Computed values

compound, space group, case, measured, theory, remark, γ_surf [J/m²]
Al2La8Ge(001) surface, C2/m, 13.4 Å thick, -, PET-OMAD-S (machine-learned potential), -, 0.7
TiNb3C3, R3m, "(11-20) surface, 6.2 Å film", -, DFT (PBEsol), -, 3.4
SnSeTe(010) surface, Pnma, 8.1 Å thick, -, HSE06 hybrid DFT, doubtful: it includes the strain energy of another functional's geometry, 0.2
SiC, Cm, "(010) surface, 5.9 Å film", "SiC (hexagonal, P63mc): mean surface energy 3 J/m²", non-SCC DFTB (tight binding), -, 0.5
GaCu2Y2(110) surface, Cmmm, 11.6 Å thick, -, r2SCAN meta-GGA, -, 1.4
In4Ni2MgCa(010) surface, Amm2, 8.4 Å thick, -, r2SCAN meta-GGA, -, 1.1
In3HfSc2(101) surface, P4/mmm, 9.2 Å thick, -, r2SCAN+D3(BJ)-ATM, -, 1.5
Al6Cu3Co(11-20) surface, P3m1, 6.1 Å thick, -, r2SCAN+rVV10, -, 1.7